Compound & Symmetry & Functional & Remark & E_mix (ref. SiO2 and GeO2, both P6222) [meV atom⁻¹] \\
\hline
Si2GeO6 & C222 & r2SCAN+D3(BJ) & doubtful: it includes the strain energy of another functional's geometry & 3.859 \\